Computed values

clean (100) surface of silicon with buckled dimers in a p(2×2) arrangement, one impact of a neutral 50 eV Ar atom, incident at 75° from the normal, on a line that passes 0.90 Å from Si at the top and 1.96 Å from Si 0.7 Å below the top, slab at 0 K, depths below the host's highest atom, negative above it
functional: r2SCAN molecular dynamics
remark: one trajectory, not a mean
projectile d$_{NN}$ (t = 0.8 fs): 3.81 angstrom
projectile d$_{NN}$ (t = 5 fs): 3.38 angstrom
projectile d$_{NN}$ (t = 9.2 fs): 3.02 angstrom
projectile d$_{NN}$ (t = 13.4 fs): 2.78 angstrom
projectile d$_{NN}$ (t = 17.6 fs): 2.70 angstrom
projectile d$_{NN}$ (t = 21.8 fs): 2.78 angstrom